DFT results

Q: What does HSE03 give for the (100) surface plane of zirconium(IV) oxide (ZrO2) (P4_2/nmc, No. 137) (10.9 Å film) (remark: doubtful: the cells may differ in a second way, such as a distortion that only some of them made, so their differences needn't come from the stated change)?
A: The valence band maximum below the vacuum level is 6.82 eV.

Task: estimate the HSE06@PBE result for CsO3Cl (100) (Pmn2_1, No. 31) (16.4 Å film).
Answer: valence band maximum below the vacuum level 7.37 eV

Q: What does LDA give for B3N2P (100) (Imm2, No. 44) (5.5 Å film)?
A: The valence band maximum below the vacuum level is 6.06 eV.

Task: estimate the r2SCAN result for a freestanding sheet of ordered W0.5Mo0.5O3 (Pmn2_1, No. 31) (2 layers).
Answer: valence band maximum below the vacuum level 9.19 eV

Task: estimate the PBE result for the (110) surface plane of niobium iron antimonide (NbFeSb) (F-43m, No. 216) (4.2 Å film) (remark: doubtful).
Answer: valence band maximum below the vacuum level 3.87 eV

Q: What does r2SCAN give for the (0001) surface plane of scandium sesquioxide (Sc2O3) (P-3m1, No. 164) (5.5 Å film)?
A: The valence band maximum below the vacuum level is 7.41 eV.

Task: estimate the BLYP result for a freestanding sheet of GST-124 (GeSb2Te4) (remark: doubtful).
Answer: valence band maximum below the vacuum level 4.22 eV

In experiments on AgCl (Fm-3m), the ionisation energy is 7.55 eV (UPS).
Q: What does PBEsol give for the (001) surface plane of chlorargyrite (silver monochloride) (5.6 Å film)?
A: The valence band maximum below the vacuum level is 5.86 eV.

Q: What does LDA give for the (100) surface plane of lithium metatantalate (LiTaO3) (Cmcm, No. 63) (6.6 Å film)?
A: The valence band maximum below the vacuum level is 8.10 eV.

Q: What does LDA give for a freestanding sheet of BiSbS3 (Cm, No. 8) (2 layers)?
A: The valence band maximum below the vacuum level is 5.86 eV.

Q: What does PBE+D3(BJ) give for a freestanding sheet of SnPtS2Se2 (Pm, No. 6) (3 layers) (remark: doubtful)?
A: The valence band maximum below the vacuum level is 5.02 eV.

Task: estimate the PBEsol result for the (010) surface plane of ditantalum pentoxide (Ta2O5) (Cmmm, No. 65) (19.5 Å film).
Answer: valence band maximum below the vacuum level 5.64 eV

Task: estimate the PBE result for ordered HgSe0.5Te0.5 (11-20) (R3m, No. 160) (11.2 Å film).
Answer: valence band maximum below the vacuum level 5.01 eV

Task: estimate the PBE result for the (11-20) surface of KCaCO3F (P-6m2) (10.3 Å film).
Answer: valence band maximum below the vacuum level 5.68 eV

Task: estimate the LDA result for a freestanding sheet of GeBi2Te4 (R-3m, No. 166) (1 layer).
Answer: valence band maximum below the vacuum level 5.35 eV

Q: What does r2SCAN+D3(BJ) give for a freestanding sheet of monoclinic indium(II) selenide (C2/m, No. 12) (4 layers)?
A: The valence band maximum below the vacuum level is 5.66 eV.

Task: estimate the LDA result for alpha-germanium(II) telluride (11-20) (R3m, No. 160) (4.2 Å film).
Answer: valence band maximum below the vacuum level 5.06 eV

Task: estimate the PW91 result for the (100) surface of Zn6SeTe5 (C2) (6.4 Å film).
Answer: valence band maximum below the vacuum level 5.32 eV

Task: estimate the PBE+D3(BJ) result for a freestanding sheet of BiSb3Te6 (Pm, No. 6) (2 layers).
Answer: valence band maximum below the vacuum level 4.72 eV

Task: estimate the LDA result for a freestanding sheet of BiSc3SeTe5 (Cm, No. 8) (1 layer) (remark: doubtful).
Answer: valence band maximum below the vacuum level 5.10 eV

Task: estimate the TPSS result for the (111) surface plane of elemental silicon (Si) (15.8 Å film, hydrogen-capped).
Answer: valence band maximum below the vacuum level 4.82 eV

Q: What does optB88-vdW give for a sheet of HfTiGe2Te8 (Cm) (2 layers)?
A: The valence band maximum below the vacuum level is 4.86 eV.

Q: What does PBE give for the (001) surface plane of tin difluoride (SnF2) (P4_12_12, No. 92) (8.5 Å film)?
A: The valence band maximum below the vacuum level is 5.92 eV.

Task: estimate the HSE06 result for ordered Sn0.5Si0.5O2 (010) (P2_1/c, No. 14) (9.1 Å film).
Answer: valence band maximum below the vacuum level 9.09 eV